DFT results

According to DFT (r2SCAN), monoclinic HfO4V (space group C2/m, monoclinic) has a bulk modulus of 151 GPa.
According to hybrid DFT (HSE06), Al2SiO4F2 (space group Pnma) has a calculated least direct gap of 8.07 eV, a density of 3.55 g/cm³ and an energy above competing phases of -28 meV/atom. Experiment gives Al2SiO4F2 (Pnma) a density of 3.56 g/cm³ (topaz).
At the DFT (r2SCAN) level, the (331) surface plane of half-Heusler BiPtSc shows a surface energy of 1.26 J/m2.
At the r2SCAN+rVV10 level, monoclinic tin disulfide (space group P2_1/c, monoclinic) shows a density of 3.41 g/cm³, an energy above competing phases of 129 meV/atom and a cohesive energy of 3.60 eV/atom. Measurements on SnS2 (P-3m1) find a density of 4.5 g/cm³ (288 to 298 K) and a cohesive energy of 3.49 eV per atom (heats of formation).